DFT results

BaPd2Ag4 [I4/mmm] by r²SCAN => enthalpy of formation -0.20 eV/atom
RuRh2Pt [I-4m2] by vdW-DF-cx (remark: doubtful: it includes the strain energy of another functional's geometry) => enthalpy of formation 0.01 eV/atom
MgBe3Po4 [P-43m] by HSE => enthalpy of formation -0.27 eV/atom
Sc4PtCu2Ga [R-3m] by GGA-PBEsol => enthalpy of formation -0.64 eV/atom
Sc4RhGa3 [P4/mmm] by r²SCAN => enthalpy of formation -0.77 eV/atom
Sc4GaGeC2 [P-6m2] by r²SCAN => enthalpy of formation -0.73 eV/atom
CsCuBi2S4 [Cmcm] by GAM (remark: doubtful: it includes the strain energy of another functional's geometry) => enthalpy of formation -0.41 eV/atom
Sr2OTe [Cmcm] by HSE => enthalpy of formation -2.29 eV/atom
TiNbNi [Ima2] by optB88-vdW (remark: doubtful: it includes the strain energy of another functional's geometry) => enthalpy of formation -0.25 eV/atom
Fe2Ni5 [R-3m] by MACE-MPA-0 (machine-learned potential) => enthalpy of formation 0.01 eV/atom
Ga2Al2B3As7 [I-4m2] by HSE => enthalpy of formation -0.16 eV/atom
Rb2CdFCl3 [Immm] by r2SCAN+D3(BJ)-ATM => enthalpy of formation -2.17 eV/atom
ZrVO4F [C2/m] by r²SCAN => enthalpy of formation -3.23 eV/atom
HfZrTi2N4 [P4mm] by MS-B86bl (remark: doubtful: it includes the strain energy of another functional's geometry) => enthalpy of formation -1.61 eV/atom
Ba6Se3S2 [C2] by SOGGA11 => enthalpy of formation -1.76 eV/atom
Rb8Pt2As3P [Cm] by MACE-MPA-0 (machine-learned potential) => enthalpy of formation -0.38 eV/atom